Task: estimate the GGA-PBE result for titanium-site niobium in baddeleyite titanium dioxide (12.5% Nb substitution).
Answer: unit-cell edge length a 4.877 Å, unit-cell edge length b 4.937 Å, c 5.107 Å, average bond length at the dopant site (7 nearest neighbors) 2.051 Å and volume change per atom 1.113 %

Task: estimate the GLLB-SC result for GeSi2N4 (Imma, #74).
Answer: calculated max. energy gap near EF 3.688 eV and calculated energy gap between occupied and unoccupied states 3.688 eV